- hexagonal niobium disilicide (space group P6_222, hexagonal), Fe solute, chemical potentials bounded by the elemental phases or spontaneous vacancy formation, competing compounds not considered: PBEsol on r2SCAN geometries (remark: the same calculation in r2SCAN missed its lab check; this route is in doubt) equilibrium activation energy of diffusion by Nb vacancies, from its most stable site (Nb-rich) 9.44 eV, equilibrium activation energy of diffusion by Nb vacancies, from its most stable site (Si-rich) 6.45 eV